- MgZn2O3 in P-3m1: LDA (remark: doubtful: it includes the strain energy of another functional's geometry) formation energy per atom -2.07 eV atom⁻¹
- cubic Co3ZnC in Pm-3m: PBE formation energy per atom -0.04 eV atom⁻¹
- tetragonal ordered Sc0.8Al0.2N in I4/m: PBEsol formation energy per atom -1.88 eV atom⁻¹
- tetragonal TlYTe2 in I4/mcm: PET-MAD-S 1.6 (machine-learned potential) formation energy per atom -1.07 eV atom⁻¹
- AgTlSe2 in I41/amd: vdW-DF-cx (remark: doubtful: it includes the strain energy of another functional's geometry) formation energy per atom -0.13 eV atom⁻¹
- trigonal AlFeNSb in P3m1: PBE formation energy per atom 0.12 eV atom⁻¹
- trigonal MoWS3Se in P3m1: r²SCAN+rVV10 formation energy per atom -0.92 eV atom⁻¹
- hexagonal BaSb2 in P6/mmm: r2SCAN formation energy per atom -0.78 eV atom⁻¹